3C-SiC, point defect Te_C, +2 charge state, excluding phonon scattering by free carriers; HSE06 (partly with r2SCAN force constants) + T-matrix and Boltzmann transport (remark: the same calculation in r2SCAN missed its lab check on dopants that give free carriers; the defect's scattering is probably a little low; may not be converged in the phonon mesh); 300 K lattice thermal conductivity at a defect density of 1E17 cm-3 534 W/mK; κ_L at 300 K with 1 × 10¹⁸ defects/cm³ 498 W/mK; lattice thermal conductivity κ_l (300 K, 1e19 defects/cm³) 381 W/mK; lattice thermal conductivity at 300 K for a defect concentration of 1 × 10²⁰ cm⁻³ 179 W/mK